Calculated properties

With DFT-PBEsol, we obtain for Al2CS [P-4m2] a calculated smallest direct gap of 1.308 eV.